DFT results

1. chlorine transfer from adsorbed SiClN(C(CH3)(NCH3))(CH3) to the Ni/Si-terminated NiSi(111) surface leaving adsorbed SiN(C(CH3)(NCH3))(CH3): harmonic transition-state theory on rev-vdW-DF2 (remark: this method missed its lab check on barriers; the surface itself rearranges) log10 of the forward rate coefficient in s⁻¹ at 200 °C 11.5, log10 of the forward rate coefficient in s⁻¹ at 300 °C 11.9, log10 of the forward rate coefficient in s⁻¹ at 400 °C 12.1, log10 of the reverse rate constant in s⁻¹ at 300 °C, per site at unit coverages 3.3
2. Cl transfer from adsorbed SiClN(C(CH3)(NCH(CH3)2))(CH(CH3)2) to the Co/Si-terminated CoSi(100) surface (forming SiN(C(CH3)(NCH(CH3)2))(CH(CH3)2)* and Cl*): harmonic transition-state theory on RPBE//rev-vdW-DF2 log10 of the forward rate coefficient in s⁻¹ at 200 °C 11.7, log10 of the forward rate coefficient in s⁻¹ at 300 °C 12.0, log10 of the forward rate coefficient in s⁻¹ at 400 °C 12.2, log10 of the reverse rate constant in s⁻¹ at 300 °C, per site at unit coverages 10.5
3. reaction Ir(MeCp)* + H* → Ir* + MeCpH* on Ir(211), MeCpH: 1-methylcyclopentadiene: harmonic transition-state theory on rev-vdW-DF2 (remark: this method missed its lab check on barriers; the saddle is only one stage's, and another may be higher; the barrier may be too low, as DFT didn't follow the whole path; DFT didn't follow the whole path) log10 of the forward reaction rate per site in s⁻¹ at unit coverages and 200 °C -6.0, log10 of the forward reaction rate per site in s⁻¹ at unit coverages and 300 °C -3.0, log10 of the forward reaction rate per site in s⁻¹ at unit coverages and 400 °C -0.9, log10 of the reverse rate constant in s⁻¹ at 300 °C, per site at unit coverages 1.4
4. reaction Al(EtCp)(CH3)2* → Al(EtCp)(CH3)* + CH3* on Al-terminated RuAl(100): harmonic transition-state theory on r²SCAN+rVV10//rev-vdW-DF2 (remark: the same calculation in rev-vdW-DF2 missed its lab check on barriers) log10 of the forward rate coefficient in s⁻¹ at 200 °C 3.0, log10 of the forward rate coefficient in s⁻¹ at 300 °C 4.9, log10 of the forward rate coefficient in s⁻¹ at 400 °C 6.2, log10 of the reverse rate constant in s⁻¹ at 300 °C, per site at unit coverages 6.5, log10 γ at 300 °C, γ = reaction probability per gas-surface collision -0.2